Simulation summary

* MgAg2GeSe3Te (space group Cm): HSE calculated energy gap 0.9 eV
* Al4B3Sb3As4 (space group R3m): revPBE0 calculated energy gap 0.5 eV
* Mn3SrO4 (space group P4/mmm), on the lattice of SrCu3O4: GGA-PBEsol calculated energy gap 0.0 eV
* PdAgZnAl (space group F-43m): HSE calculated energy gap 0.0 eV